Computed values

Crystal  Symmetry  System  Functional  Remark  Surface energy per unit area [J/m^2]
(10-10)-oriented Ta2AlC MAX phase surface  -  film 13.3 angstroms in thickness  PET-OMat-S (machine-learned potential)  -  2.85
(110)-oriented scandium niobate surface  No. 12  film 7.4 angstroms in thickness  HISS+SOC  doubtful: it includes the strain energy of another functional's geometry  0.77
Zr2Zn3  P4/mbm  (100) surface, 6.5 Å film  DFT (PBEsol)  -  1.89
(10-10)-oriented LaPdCd surface  No. 189  film 19.8 angstroms in thickness  r2SCAN+D3(BJ)-ATM+SOC  -  1.29
(010)-oriented Y4CoAg surface  No. 15  film 12.1 angstroms in thickness  DFT (r2SCAN)  doubtful: it includes the strain energy of another functional's geometry  0.87
(110)-oriented CsLiSeO4 surface  No. 216  film 14.4 angstroms in thickness  DFT (PBEsol)  -  0.27
(001)-oriented CuIn2Sb2 surface  No. 14  film 5.6 angstroms in thickness  hybrid DFT (HSE06)  doubtful: it includes the strain energy of another functional's geometry  0.32
ZrCd  P4/nmm  (001) surface, 8.9 Å film  DFT (PBEsol)  -  2.32
(001)-oriented Ir2Rh surface  No. 71  film 12.1 angstroms in thickness  PET-OMAD-S (machine-learned potential)  -  3.34
(101)-oriented AuAg2S2 surface  No. 139  film 7.2 angstroms in thickness  r2SCAN+SOC  doubtful: it includes the strain energy of another functional's geometry  0.43
(100)-oriented Mn2Fe2Co3 surface  No. 44  film 6.1 angstroms in thickness  DFT (r2SCAN)  doubtful: it includes the strain energy of another functional's geometry  2.00
(0001)-oriented TaCo2Ni surface  No. 166  film 6.2 angstroms in thickness  DFT (PBEsol)  -  3.17
Ba2HfO4  I4/mmm  (001) surface, 13.3 Å film  MACE-MPA-0 (machine-learned potential)  -  0.52
(100)-oriented Ti5Cr surface  No. 65  film 8.9 angstroms in thickness  DFT (r2SCAN)  -  2.05
(10-10)-oriented Cs2BiF6 surface  No. 164  film 11.2 angstroms in thickness  DFT (r2SCAN)  -  0.17
(010)-oriented GeSiC surface  No. 8  film 8.3 angstroms in thickness  DFT (r2SCAN)  doubtful: the cell may not be fully relaxed  1.30
(100)-oriented YCoSn surface  No. 62  film 3.6 angstroms in thickness  DFT (PBEsol)  -  1.32
Ti3Zr2C2N3  C2/m  (100) surface, 4.5 Å film  DFT (r2SCAN)  -  3.94
(11-20)-oriented Hf2CSe surface  No. 160  film 5.1 angstroms in thickness  HSE03  doubtful: it includes the strain energy of another functional's geometry  2.13
(110)-oriented Mo4Cr surface  No. 87  film 14.6 angstroms in thickness  PET-OMat-S (machine-learned potential)  -  2.96
NiS2  Pnnm  (100) surface, 13.6 Å film  DFT (LDA)  doubtful: it includes the strain energy of another functional's geometry  0.89
Ag8P  I4/mmm  (110) surface, 12.1 Å film  DFT (r2SCAN)  -  1.08
(11-20)-oriented Y3AuZn2 surface  No. 164  film 5.0 angstroms in thickness  PET-OMat-S (machine-learned potential)  -  0.89
(010)-oriented Al5P4As surface  No. 8  film 5.8 angstroms in thickness  MACE-MPA-0 (machine-learned potential)  -  0.80
(110)-oriented TiRuRhAl surface  No. 216  film 4.3 angstroms in thickness  optB88-vdW  doubtful: it includes the strain energy of another functional's geometry  2.38
Ta2CN  P-6m2  (11-20) surface, 4.5 Å film  DFT (PBEsol)  -  3.25
(110)-oriented WSb2S surface  No. 12  film 12.5 angstroms in thickness  N12  doubtful: it includes the strain energy of another functional's geometry  0.89
LiGaSi  F-43m  (110) surface, 16.4 Å film  DFT (r2SCAN)  -  1.02
(110)-oriented SrCaAuAg surface  No. 216  film 5.2 angstroms in thickness  HISS  doubtful: it includes the strain energy of another functional's geometry  0.43
(110)-oriented MnAgZn surface  No. 129  film 7.9 angstroms in thickness  optPBE-vdW  doubtful: it includes the strain energy of another functional's geometry  1.44
(100)-oriented TeSe surface  No. 19  film 9.5 angstroms in thickness  DFT (r2SCAN)  doubtful: it includes the strain energy of another functional's geometry  0.10
Ag2SnSe3  Imm2  (010) surface, 18.9 Å film  PET-OMat-S (machine-learned potential)  -  0.15